Calculated properties

| crystal | symmetry | system | functional | remark | result |
|---|---|---|---|---|---|
| amorphous In-Ga oxide (In:Ga = 1:1) | - | Ga atom (bonded to 4 O at 1.83 to 1.85 Å), defect-free, quenched sample 5 | HSE06 on r²SCAN geometries | such values missed their lab check; a learned potential made the glass | NQCC C_Q for Ga-71 -7.3 MHz |
| gallium(III) nitride | - | B_Ga-Sc_Ga complex, charge 0, Cs symmetry, local vibrational mode: the 4th highest of 6, in a phonon gap | r2SCAN meta-GGA | its lab check passed, but had no case like this | change in harmonic wavenumber when the defect's boron-11 atom is replaced by boron-10 4.3 1/cm |
| hydroxylated monoclinic ZrO2(-111), with 4.5 bridging OH per nm² | - | C atom (bonded to O, and to Zr of the surface) of intact adsorbed CO, coverage 0.75 per nm² | r²SCAN+rVV10 | - | bonded C–O distance 1.12 Å; bond length between adsorbate C and surface Zr 2.60 Å; height above the topmost non-hydrogen atom of the adsorbate-free surface 0.9 Å |
| adsorbed BH3 on Rh(100) | - | - | optB88-vdW//rev-vdW-DF2 | the same calculation in rev-vdW-DF2 missed its lab check on binding energies | ΔG_ads (harmonic approximation, 200 °C, 10 Pa) -1.51 eV; ΔG_ads (harmonic approximation, 300 °C, 10 Pa) -1.27 eV; ΔG_ads (harmonic approximation, 400 °C, 10 Pa) -1.03 eV |
| indium(III) phosphide | - | O_P-H_i complex, charge +2, Cs symmetry, local vibrational mode: the 2nd highest of 5, a bend or wag of H across its bond to O | PBEsol at r²SCAN's lattice | the structure may be metastable in r2SCAN | harmonic frequency calculated in the 64-atom host supercell with one k-point 908 1/cm |
| bare β-Si3N4(10-10) | - | W atom (in F4W; bonded to 4 F, and to 2 N of the surface) of reacted WF6 (split into F4W (on N) and 2 × F (on Si)), coverage 0.76 per nm² | r²SCAN on r²SCAN+rVV10 geometries | other products may be lower; less sure, as electrons probably drifted into a level that the hole pulls down | Bader charge of W with the core hole (hole charge included) 2.79 e; number of electrons gained by the adsorbate on core-hole formation from Bader analysis, which overestimates the charge transfer 0.93 |
| a-InGaZnO4 obtained at a quenching rate of 3 K ps⁻¹ | - | metal atom (of those within 4 Å) whose 1s level changes most at interstitial H (charge +1) | LAK on r²SCAN geometries | such values missed their lab check; a learned potential made the glass; some sites include a lasting rearrangement of the glass | arithmetic mean of the unsigned ⁷¹Ga quadrupole couplings C_Q (eQV_zz/h) at 8 such gallium sites 17.7 MHz; minimum absolute ⁷¹Ga quadrupolar coupling constant C_Q among 8 sites where that atom is Ga 3.3 MHz; ⁷¹Ga QCC magnitude (C_Q), max. of 8 sites where the metal is Ga 33.8 MHz; 1σ spread of the ⁷¹Ga NQCC (C_Q, absolute value) across 8 Ga-occupied sites 10.1 MHz |
| Ga-Zn-O in the amorphous phase (Ga:Zn at. ratio 1:5) | - | Zn atom (neighbours O at 1.92, 1.97 and 1.98 Å; H at 1.66 Å; nearest metal Zn at 2.52 Å; 1.66 Å from the defect) at interstitial H (charge -1; as H on metal; nearest metals Zn at 1.7 Å, Zn at 1.7 Å, Ga at 2.9 Å, Zn at 3.2 Å and Zn at 3.2 Å) | r2SCAN meta-GGA | not checked against measurements; a learned potential made the glass; usually not the lowest form at this charge; without the cell's charged background, about 0.2 eV higher per unit of positive charge; with the core hole its sign may differ | initial-state Zn 1s binding energy relative to the average for zinc in the defect-free film 0.10 eV; defect-induced initial-state shift in the Zn 1s binding energy of the same atom -0.42 eV |
| p(2×2) asymmetric-dimer reconstruction of clean Si(100) | - | O atom (bonded to Mo, and to Si of the surface; O-Mo 1.89 Å, O-surface Si 1.68 Å) of intact adsorbed MoO2Cl2, adsorbed at a surface density of 0.85 × 10¹⁴ per cm² | r²SCAN on r²SCAN+rVV10 geometries | at best metastable, as a reacted form is lower | initial-state Bader charge of O (no core hole) -1.32 e |
| amorphous 1:4:1 indium-gallium-zinc oxide | - | O atom (bonded to 2 Ga and 1 Zn; 3.18 Å from the defect) at an O vacancy holding two H (charge +2; as one H on metal and a hydroxyl; the missing O was bonded to 3 Ga; nearest metals Ga at 1.5 Å, Zn at 2.9 Å, Ga at 3.0 Å, Ga at 3.0 Å and Ga at 3.0 Å) | r2SCAN meta-GGA | such values missed their lab check; a learned potential made the glass; includes a lasting rearrangement of the glass | ¹⁷O quadrupolar coupling constant C_Q 5.20 MHz; EFG tensor asymmetry 0.53 |
| amorphous SiO2 with 4.1 F per nm² | - | etch step (*O)SiF3 + HF(g) + H2O(g) → *OH + H2O(g) + SiF4(g) (HF breaking the last Si-O back bond, with H2O as the proton's relay; once the site has reacted with 2 HF), at the Si that starts bonded to F at 1.56, F at 1.57, F at 1.57 and O at 1.60 Å, whose 1.60 Å bond breaks, 1.45 nm² cell | HSE06-D3(BJ)//r²SCAN+rVV10 | r2SCAN+rVV10 missed its lab check on barriers; a higher saddle may lie on the way; one patch of a glass that a learned potential made; one site of one small amorphous model; the saddle covers only part of the step; the saddle may be that of another motion; the surface is metastable, as it has a lower form | activation energy E_a with respect to the adsorbed reactant state 0.93 eV; E_TS (relative to separated reactants) -0.16 eV; reverse activation barrier with respect to the adsorbed final state 0.64 eV; ΔE_overall (maximum of later-state minus earlier-state energy, incl. desorption) 1.14 eV |
| Ta2O5 in the amorphous state | - | one Ne atom, at one cell's bottleneck, in a ring of 5 Ta and 5 O atoms, centred 1.5 Å from the nearest atom of the undisturbed glass, closest contact Ne to O 2.29 Å | r²SCAN+rVV10 | not checked against measurements; a learned potential made the glass; the top is approximate, as no saddle converged | permeation energy barrier ΔE_perm (top of the easiest pathway through the glass, with the free gas as zero) 1.17 eV; energy barrier for diffusion along the easiest path through the glass (highest point minus lowest-energy site) 1.25 eV; ZPE correction to the permeation barrier 0.04 eV |
| clean Re(0001) | - | ordered monolayer of the thiol C18H38S (R-SH → RS* + ½ H2, R = octadecyl), molecules packed at 4.36 per nm², 2 to a cell | r²SCAN+rVV10 on rev-vdW-DF2 geometries | this kind of calculation missed its lab check; such changes were mostly too negative | work function change upon coating -1.89 eV |
| V_O near the a-SiO2/a-InGaZnO4 interface | - | 0.1 Å from interface 2 on the amorphous SiO2 side | r2SCAN meta-GGA | one site in one model; a metastable level in HSE06; the same calculation in HSE06 missed its lab check | (+1/0) charge transition level above the a-InGaZnO4 VBM 0.47 eV |
| CH3CHCHNCH3* → CH3CCHNCH3* + H* on θ-CuAl2(101) (Al/Cu-terminated) | - | - | rev-vdW-DF2 | - | transition-state C–H bond length for the bond being broken 1.61 Å; magnitude of the imaginary vibrational wavenumber at the saddle point, slab kept rigid 1047 1/cm; net QTAIM charge on the adsorbate in the transition state -1.39 e; ΔE_ZPE‡ for the forward reaction -0.17 eV |
| InSb (space group F-43m) doped with 2.3×10²⁰ cm⁻³ O occupying 1.56% of the Sb sublattice | - | ordered neutral dopants, r2SCAN+rVV10 lattice parameters of the pristine host, spin-orbit coupling neglected | TASK on r²SCAN geometries | not checked against measurements; one dopant per cell can't show mixed charge states | host-band free-carrier count per dopant 0.00 |
| aqueous oxidation of the Ge-H bond of GeH3-H by H2O2 with F⁻ | - | one-step oxidation by 1 molar preassociated etchant with 3 added explicit waters | PBE0-D3(BJ)/SMD//B3LYP-D4 | this method missed its lab check; another saddle is lower in this method; ωB97M-V's barriers for Ge and SiGe are far above those from measured etch rates | overall free-energy barrier ΔG‡ (25 °C, largest climb from the reactants or any earlier minimum) 153.4 kJ/mol; log10 k (Eyring, per bond, k in s⁻¹, 25 °C, 1 M preassociated etchant) -14.1 |
| hafnia | Pca2_1, No. 29 | Sr_Hf-Y_Hf complex, charge 0, spin 1/2, about C1 symmetry, nucleus: Hf with 7 O at 2.06 to 2.27 Å, 2.1 Å from the atom with the most spin | HSE06 hybrid DFT | a lower, rearranged state exists; the electron may be partly the host's own; the isotropic part lacks core polarization | ¹⁷⁷Hf A-tensor eigenvalue of smallest magnitude -18.6 MHz; ¹⁷⁷Hf A-tensor eigenvalue of intermediate magnitude -18.9 MHz; ¹⁷⁷Hf HFC principal value A_ii (greatest in magnitude) -20.9 MHz |
| Ge_db + O (site back-bonded to three Ge) near the interface of a GeO2 film on a Ge(001) substrate | - | 1.4 Å from interface 2 on the Ge side | HISS | one site in one model; the site was built around H, so may be tight; a lower structure may be missing; the passivant also bonds to other atoms; not checked against measurements | energy of passivation with O2 molecules as the source or sink of atoms (E_F midway between the Ge VBM and CBM, negative if exothermic) -2.08 eV; defect passivation reaction energy from H2O evolving H2, exothermic negative, E_F at midgap of Ge 0.68 eV |
| H/Ge(100)-(2×1) at 1 ML coverage (one H on each dimerized Ge) | - | band of the C-C stretch of CH3 bonded to C (mixed with the rock of CH3 bonded to C; one mode per cell) at the reacting site after the step Ge-H* + Hf(NEtMe)4 → Ge-NEtMe* + HfH(NEtMe)3, cell area 1.3 nm² | DFT (PBEsol) | the product may have lower forms | vibrational frequency in the harmonic approximation 1049 1/cm |
| α-aluminum oxide | R-3c, No. 167 | Zn_Al-Cu_i complex, charge +1, spin 1/2, about C1 symmetry, nucleus: Cu with 6 O at 1.95 to 2.09 Å, 1 Zn at 2.18 Å and 1 Al at 2.28 Å, part of the defect and with the most spin | r²SCAN on HSE06 geometries | not checked against measurements | ⁶³Cu quadrupole coupling constant C_Q 111 MHz |
| Ga-Zn-O in the amorphous phase (Ga:Zn at. ratio 2:1) | - | O atom (bonded to 3 Ga at 1.87 to 1.94 Å), defect-free quenched configuration #7 | r2SCAN meta-GGA | such values missed their lab check; a learned potential made the glass | ¹⁷O quadrupolar coupling constant C_Q 5.83 MHz; EFG tensor asymmetry 0.36 |
| gaseous GaMe2(SiMe3) | - | name: dimethyl(trimethylsilyl)gallium | G0W0@ωB97X-D3(BJ)//ωB97X-D3(BJ) | not checked against measurements | electron binding energy of occupied level 14, numbered downward from the highest with degenerate levels taken together 25.2 eV |
| Wulff-shaped particle of zinc blende (F-43m) ZnO | - | in H2O at Δμ = -1.5 eV (reference: free H2O molecule at 0 K), bulk-plus-surface energy model only | r²SCAN on r²SCAN+rVV10 geometries | the same calculation in r2SCAN+rVV10 missed its lab check | equivalent sphere diameter below which it is more stable than the wurtzite (P63mc) phase (at that phase's density) 2.2 nm |